When the (201) face of zirconium tungsten silicide (Zr2WSi2) [P4/mbm] is calculated with r2SCAN, the vacuum work function is 4.31 eV. We ran r2SCAN+U, scaled to measurement on Zn3WN4 [Pmn21] and found that its Mn²⁺ emission energy (r2SCAN+U) is 2.20 eV. When the Ba-Rh compound BaRh [Cmcm] is calculated with r2SCAN, the magnetic moment is 0.00 Bohr magnetons per atom. We ran r2SCAN on calcium rhodium antimonide (Ca3Rh2Sb3) [Cmcm] and found that its calculated band-gap energy is 0.00 eV. When Cu2ZnSiTe2Se2 [C2] is calculated with HSE06, the calculated minimum direct band gap is 1.49 eV. We ran r2SCAN on the Sr-Mg-Cu compound SrMg5Cu2 [Immm] and found that its formation energy is -0.06 eV/atom. We ran r2SCAN+rVV10 on beta-Sr2SiO4 and found that its modulus of elasticity in shear is 52 GPa and its Young's modulus is 131 GPa. When mercury zinc tin antimonide (HgZnSn2Sb4) [I-4] is calculated with r2SCAN+rVV10, the A({001})/A_total from the Wulff construction is 1.3 %.